Q: What does r²SCAN give for a (211)-oriented Ba1 La1 Mg1 O6 Ru1 surface (Cm)?
A: The γ$_{surf}$ is 1.33 J/m2.